Computed values

ordered Ba₀.₅Sr₀.₅TiO₃ (No. 160) was studied in PBEsol, where its volume equals 12.3 Å³/atom.
MoSSe (No. 187) (biaxially strained by +2.4% in the (0001) plane) was studied in PBE+D3(BJ), where its energy relative to the unstrained cell equals 15.25 meV/atom and its mean in-plane stress, positive in tension equals 5.527 GPa.